formula & case & theory & remark & Ni-Si bond length (min) [Å] & Ni-Si bond length (max) [Å] & Ni–Cl(ads) bond length [Å] \\
\hline
NiSi(010) (clean surface, Pnma indexing, b = shortest axis) & surface Ni atom (bonded to 4 Si, and to Cl of the adsorbate; 0.1 Å above the adsorbate-free surface's top heavy atom) beside intact adsorbed SiCl2, θ = 0.89 nm⁻² & r2SCAN+rVV10 & the thin slab distorts; the surface is metastable, as it has a lower form; at best metastable, as a reacted form is lower & 2.22 & 2.36 & 2.47 \\